r2SCAN run on Pd4Zn (space group Fdd2) finished: interband ε2 (0.5 eV) = 86, interband ε2 (0.75 eV) = 63, interband ε2 (1 eV) = 48, interband ε2 (1.25 eV) = 37, interband ε2 (1.5 eV) = 30, interband ε2 (2 eV) = 24
r2SCAN run on orthorhombic SrAg10In2 (space group Fmmm, no. 69) finished: interband ε2 (3 eV) = 3.4, interband ε2 (5 eV) = 3.8
r2SCAN run on hexagonal Sc2CBi (space group P63/mmc, no. 194) finished: interband ε2 (3 eV) = 10, interband ε2 (5 eV) = 10
r2SCAN run on Ba2Ag4GaSn3 (space group P-4m2) finished: interband ε2 (0.5 eV) = 52, interband ε2 (0.75 eV) = 33, interband ε2 (1 eV) = 28, interband ε2 (1.25 eV) = 21, interband ε2 (1.5 eV) = 14, interband ε2 (2 eV) = 9.3
r2SCAN run on rhombohedral SrIr3Ge7 (space group R-3c, no. 167) finished: interband ε2 (3 eV) = 19, interband ε2 (5 eV) = 15
r2SCAN run on orthorhombic MgScZrS4 (space group Imma, no. 74) finished: interband ε2 (0.5 eV) = 1.4, interband ε2 (0.75 eV) = 1.6, interband ε2 (1 eV) = 1.8, interband ε2 (1.25 eV) = 0.70, interband ε2 (1.5 eV) = 0.33, interband ε2 (2 eV) = 0.20
r2SCAN run on Mg3Ga4 (space group Immm) finished: interband ε2 (3 eV) = 8.9, interband ε2 (5 eV) = 2.1
r2SCAN run on orthorhombic HfAu4Ga (space group Cmmm, no. 65) finished: interband ε2 (0.5 eV) = 26, interband ε2 (0.75 eV) = 28, interband ε2 (1 eV) = 28, interband ε2 (1.25 eV) = 32, interband ε2 (1.5 eV) = 26, interband ε2 (2 eV) = 20
r2SCAN run on orthorhombic CaPtAl4 (space group Cmcm, no. 63) finished: interband ε2 (0.5 eV) = 62, interband ε2 (0.75 eV) = 45, interband ε2 (1 eV) = 36, interband ε2 (1.25 eV) = 31, interband ε2 (1.5 eV) = 26, interband ε2 (2 eV) = 19
r2SCAN run on cubic YMgNiZn (space group F-43m, no. 216) finished: interband ε2 (0.5 eV) = 123, interband ε2 (0.75 eV) = 47, interband ε2 (1 eV) = 21, interband ε2 (1.25 eV) = 14, interband ε2 (1.5 eV) = 14, interband ε2 (2 eV) = 9.4
r2SCAN run on type-I clathrate NaBa3Si23 finished: interband ε2 (3 eV) = 19, interband ε2 (5 eV) = 12
r2SCAN run on L12 FePd3 (space group Pm-3m, no. 221) finished: interband ε2 (0.5 eV) = 45, interband ε2 (0.75 eV) = 37, interband ε2 (1 eV) = 45, interband ε2 (1.25 eV) = 45, interband ε2 (1.5 eV) = 35, interband ε2 (2 eV) = 30
r²SCAN+rVV10 run on tetragonal Hg4TeSe2S (space group I-42m, no. 121) finished: interband ε2 (0.5 eV) = 4.5, interband ε2 (0.75 eV) = 4.3, interband ε2 (1 eV) = 4.2, interband ε2 (1.25 eV) = 4.2, interband ε2 (1.5 eV) = 4.5, interband ε2 (2 eV) = 7.0
r2SCAN run on cubic LiPtBe4 (space group F-43m, no. 216) finished: interband ε2 (0.5 eV) = 28, interband ε2 (0.75 eV) = 28, interband ε2 (1 eV) = 7.6, interband ε2 (1.25 eV) = 6.5, interband ε2 (1.5 eV) = 7.2, interband ε2 (2 eV) = 7.1
r2SCAN run on tetragonal Sc5Mg2Pd2Ag (space group P4/mbm, no. 127) finished: interband ε2 (3 eV) = 7.5, interband ε2 (5 eV) = 9.5
r2SCAN run on orthorhombic CaYSi3 (space group Cmcm, no. 63) finished: interband ε2 (3 eV) = 12, interband ε2 (5 eV) = 7.9
r2SCAN run on tetragonal Hf2NiAl8 (space group P4/mmm, no. 123) finished: interband ε2 (0.5 eV) = 88, interband ε2 (0.75 eV) = 51, interband ε2 (1 eV) = 34, interband ε2 (1.25 eV) = 31, interband ε2 (1.5 eV) = 25, interband ε2 (2 eV) = 18
r²SCAN+U run on trigonal Sr3FeGe2O9 (space group P-3m1, no. 164) finished: interband ε2 (0.5 eV) = 24, interband ε2 (0.75 eV) = 5.2, interband ε2 (1 eV) = 6.9, interband ε2 (1.25 eV) = 3.0, interband ε2 (1.5 eV) = 1.7, interband ε2 (2 eV) = 1.1
r2SCAN run on hexagonal Y2Ni3Si (space group P63/mmc, no. 194) finished: interband ε2 (0.5 eV) = 53, interband ε2 (0.75 eV) = 43, interband ε2 (1 eV) = 33, interband ε2 (1.25 eV) = 33, interband ε2 (1.5 eV) = 28, interband ε2 (2 eV) = 21
r²SCAN+rVV10 run on Sr3ScZr2As6 (space group C2/m) finished: interband ε2 (3 eV) = 6.0, interband ε2 (5 eV) = 10
r2SCAN run on hexagonal Zr4SnGeC2 (space group P-6m2, no. 187) finished: interband ε2 (0.5 eV) = 50, interband ε2 (0.75 eV) = 27, interband ε2 (1 eV) = 23, interband ε2 (1.25 eV) = 21, interband ε2 (1.5 eV) = 21, interband ε2 (2 eV) = 18
r2SCAN run on cubic Cu4InGa (space group F-43m, no. 216) finished: interband ε2 (0.5 eV) = 67, interband ε2 (0.75 eV) = 63, interband ε2 (1 eV) = 69, interband ε2 (1.25 eV) = 67, interband ε2 (1.5 eV) = 27, interband ε2 (2 eV) = 16
r2SCAN run on La2YRh9 (space group R-3m) finished: interband ε2 (0.5 eV) = 84, interband ε2 (0.75 eV) = 61, interband ε2 (1 eV) = 48, interband ε2 (1.25 eV) = 45, interband ε2 (1.5 eV) = 44, interband ε2 (2 eV) = 28
r2SCAN run on tetragonal Y2TiPt9 (space group P4/mmm, no. 123) finished: interband ε2 (0.5 eV) = 21, interband ε2 (0.75 eV) = 16, interband ε2 (1 eV) = 22, interband ε2 (1.25 eV) = 31, interband ε2 (1.5 eV) = 30, interband ε2 (2 eV) = 34